Simulation summary

* tetragonal ordered Hf₀.₅Zr₀.₅C (P4/mmm): LAK DOS within ~0.2 eV of E_F 0.101 states/eV per atom
* ordered NbS₁.₅Se₀.₅, 2D sheet, under an in-plane biaxial strain of +1.2%: DFT-PBEsol DOS within ~0.2 eV of E_F 0.835 states/eV per atom, strain energy E_s 3.431 meV per atom, mean normal membrane stress (tension positive) 1.614 N/m